Calculated properties

| Compound | Case | Functional | Remark | Result |
|---|---|---|---|---|
| amorphous SiO2 with 4.1 OH per nm², carrying the product of O-H* + MoCp2H2 → O-MoH(C5H5)2* + H2 | H2 adsorbed, 1.45 nm² supercell, gas pressure 10 Pa | transition-state theory on rev-vdW-DF2//r²SCAN+rVV10 | not checked against measurements; one patch of a glass that a learned potential made; the precursor's own reaction is doubtful; the slab has a lower form | log10 θ$_{eq}$ of the intact molecule at 250 °C, neglecting reactions -7.4 |
| clean Ge(100)-p(2×2) with buckled dimers | SiCl4 adsorbed, 1.28 nm² supercell, gas pressure 10 Pa | transition-state theory on r²SCAN+rVV10 | - | log10 θ$_{eq}$ of the intact molecule at 250 °C, neglecting reactions -8.2 |
| native-oxide model for ruthenium consisting of a disordered RuO$_2$ layer on Ru(0001) with 3.8 OH per square nanometre | MoOF4 adsorbed, 1.57 nm² supercell, gas pressure 10 Pa | transition-state theory on optB88-vdW//r²SCAN+rVV10 | not checked against measurements; a structure isn't fully relaxed; its electronic state is in doubt; one patch of a glass that a learned potential made; the reference surface relaxed to a lower form | log10 θ$_{eq}$ of the intact molecule at 250 °C, neglecting reactions 0.0 |
| OH-terminated amorphous Al$_2$O$_3$ (7.2 OH nm⁻²) | bis(dimethylamino)dimethylsilane adsorbed, 1.11 nm² supercell, gas pressure 10 Pa | transition-state theory on ωB97M-V//r²SCAN+rVV10 | not checked against measurements; one patch of a glass that a learned potential made; the slab has a lower form | log10 θ$_{eq}$ of the intact molecule at 250 °C, neglecting reactions -3.5 |
| bare TiN(100) | MoO2Cl2 adsorbed on a full inhibitor layer of benzotriazole (bound by benzotriazole → C6H4N3* + ½ H2; 5.0 per nm²), 1.78 nm² cell, gas at 10 Pa | transition-state theory on r²SCAN+rVV10 | not checked against measurements; its electronic state is in doubt; with estimated vibrations | log10 θ$_{eq}$ of the intact molecule at 400 °C, neglecting reactions -9.8 |
| clean platinum (111) surface | tricarbonyl(trimethylenemethane)ruthenium adsorbed on a full inhibitor layer of butanethiol (bound by BuSH → C4H9S* + ½ H2; 5.4 per nm²), 1.67 nm² supercell, gas pressure 10 Pa | transition-state theory on optB88-vdW//r²SCAN+rVV10 | not checked against measurements; with estimated vibrations | log10 θ$_{eq}$ of the intact molecule at 250 °C, neglecting reactions -9.2 |
| bare Ru(0001) | (cyclopentadienyl)tris(dimethylamido)hafnium adsorbed on a full inhibitor layer of trichloro(propyl)silane (bound by Si(nPr)Cl3 → SiC3H7Cl* + 2 Cl*; 1.3 per nm²), 1.57 nm² cell, gas at 10 Pa | transition-state theory on r²SCAN+rVV10 | not checked against measurements; with estimated vibrations | log10 θ$_{eq}$ of the intact molecule at 250 °C, neglecting reactions 0.0 |
| bare Mo(110) | bis(cyclopentadienyl)dihydridomolybdenum adsorbed on a full inhibitor layer of acetylacetone (enol) (bound by Hacac → C5H7O2* + ½ H2; 3.3 per nm²), less one molecule per cell,, 1.54 nm² cell, gas at 10 Pa | transition-state theory on optB88-vdW//r²SCAN+rVV10 | not checked against measurements; with estimated vibrations | log10 θ$_{eq}$ of the intact molecule at 250 °C, neglecting reactions -5.0 |
| bare Cu(111) | RuO4 adsorbed on a full inhibitor layer of butylphosphonic acid (bound by BuPO3H2 → PC4H10O3* + ½ H2; 5.4 per nm²), 1.48 nm² cell, gas at 10 Pa | transition-state theory on r²SCAN+rVV10 | not checked against measurements; the adsorbed precursor is ionized, so this holds only at about one per cell; with estimated vibrations | log10 θ$_{eq}$ of the intact molecule at 250 °C, neglecting reactions -5.6 |
| bare W(110) | HfCl4 adsorbed on a full inhibitor layer of methanesulfonic acid (bound by MeSO3H → CH3SO3* + ½ H2; 6.1 per nm²), 1.48 nm² cell, gas at 10 Pa | transition-state theory on r²SCAN+rVV10 | not checked against measurements; with estimated vibrations | log10 θ$_{eq}$ of the intact molecule at 250 °C, neglecting reactions -4.2 |
| OH-terminated amorphous HfO$_2$ (6.7 OH nm⁻²) | (cyclopentadienyl)tris(dimethylamido)hafnium adsorbed on a full inhibitor layer of butanethiol (bound by BuSH + OH* → C4H9S* + H2O; 3.3 per nm²), less one molecule per cell,, 1.19 nm² supercell, gas pressure 10 Pa | transition-state theory on r²SCAN+rVV10 | not checked against measurements; one patch of a glass that a learned potential made; with estimated vibrations | log10 θ$_{eq}$ of the intact molecule at 250 °C, neglecting reactions -8.6 |
| amorphous Ta2O5 with 4.7 OH per nm² | HfCl4 adsorbed on a full inhibitor layer of butylphosphonic acid (bound by BuPO3H2 + OH* → PC4H10O3* + H2O; 4.7 per nm²), 1.27 nm² cell, gas at 10 Pa | transition-state theory on rev-vdW-DF2//r²SCAN+rVV10 | not checked against measurements; one patch of a glass that a learned potential made; the slab has a lower form; with estimated vibrations | log10 θ$_{eq}$ of the intact molecule at 250 °C, neglecting reactions -9.3 |